wurtzite GaN, nearest-neighbor $\mathrm{H_{i}}$–$\mathrm{N_{i}}$ pair, charge +1, spin 1/2, about C1 symmetry, nucleus: Ga with 4 N at 1.95 to 1.97 Å, 2.91 Å from the atom with the most spin by HSE06 (remark: the isotropic part lacks core polarization) → principal ⁶⁹Ga hyperfine value (smallest in size) -11.5 MHz, principal ⁶⁹Ga hyperfine value (middle in size) -13.9 MHz, principal ⁶⁹Ga hyperfine value (largest in size) -14.1 MHz